DFT results

Within r²SCAN, a neutral V vacancy in VMoMn4 (F-43m) (24-atom cell, from the pure elements) is found to have a formation energy of 3.47 eV.